First-principles data

monoclinic Na2Ti3Cl8 in C2/m by hybrid DFT (HSE06) => ion-clamped dielectric constant 2.86, refractive index 1.69, birefringence magnitude 0.126, reflectivity below the band gap 0.066, high-frequency polarizability α_∞ 29.1 Å³ per formula unit
layered LiRhO2 by hybrid DFT (HSE06) => ion-clamped dielectric constant 5.41, refractive index 2.33, birefringence magnitude 0.603, reflectivity below the band gap 0.159, high-frequency polarizability α_∞ 5.34 Å³ per formula unit
rhombohedral GeP2Se6 in R3 by r2SCAN and r2SCAN+rVV10 => ion-clamped dielectric constant 9.81, ionic part of the relative permittivity 4.71, refractive index 3.13, birefringence magnitude 0.721, reflectivity below the band gap 0.266, high-frequency polarizability α_∞ 39.7 Å³ per formula unit
cubic MgTiIrAl in F-43m by hybrid DFT (HSE06) => ion-clamped dielectric constant 17.3, refractive index 4.16, birefringence magnitude 0.000, reflectivity below the band gap 0.375, high-frequency polarizability α_∞ 12.1 Å³ per formula unit
monoclinic SrLaCoFeO6 in Cm by hybrid DFT (HSE06) => ion-clamped dielectric constant 9.76, refractive index 3.12, birefringence magnitude 0.024, reflectivity below the band gap 0.265, high-frequency polarizability α_∞ 20.3 Å³ per formula unit
tetragonal Sr2NiRhO6 in I4/m by r2SCAN+U and PBEsol+U => ion-clamped dielectric constant 14.5, ionic part of the relative permittivity 12.4, refractive index 3.81, birefringence magnitude 0.019, reflectivity below the band gap 0.341, high-frequency polarizability α_∞ 23.4 Å³ per formula unit
Zn2GeO4 in R-3 by DFT (r2SCAN) => ion-clamped dielectric constant 3.30, ionic part of the relative permittivity 4.57, refractive index 1.82, birefringence magnitude 0.035, reflectivity below the band gap 0.084, high-frequency polarizability α_∞ 9.63 Å³ per formula unit; vs expt.: refractive index 1.769 (hexagonal, at 589 nm, in the basal plane)
tetragonal MnAlSi in I4mm by DFT (r2SCAN) => ion-clamped dielectric constant 19.0, ionic part of the relative permittivity 22.0, refractive index 4.36, birefringence magnitude 0.066, reflectivity below the band gap 0.393, high-frequency polarizability α_∞ 7.29 Å³ per formula unit
triclinic V3S5 in P1 by r2SCAN+U and PBEsol+U => ion-clamped dielectric constant 29.4, ionic part of the relative permittivity 7.97, refractive index 5.42, birefringence magnitude 2.932, reflectivity below the band gap 0.474, high-frequency polarizability α_∞ 31.0 Å³ per formula unit
rutile MnO2 by r2SCAN+U and HSE06 => ion-clamped dielectric constant 8.50, ionic part of the relative permittivity 13.4, refractive index 2.92, birefringence magnitude 0.203, reflectivity below the band gap 0.239, high-frequency polarizability α_∞ 4.73 Å³ per formula unit; vs expt.: refractive index 2.4 (pyrolusite, at 589 nm)
monoclinic Si(SeO3)2 in P2_1/c by DFT (r2SCAN) => ion-clamped dielectric constant 3.26, ionic part of the relative permittivity 3.82, refractive index 1.80, birefringence magnitude 0.114, reflectivity below the band gap 0.082, high-frequency polarizability α_∞ 12.1 Å³ per formula unit
Bi2MgTiO6 in P1 by hybrid DFT (HSE06) => ion-clamped dielectric constant 4.70, refractive index 2.17, birefringence magnitude 0.151, reflectivity below the band gap 0.136, high-frequency polarizability α_∞ 18.0 Å³ per formula unit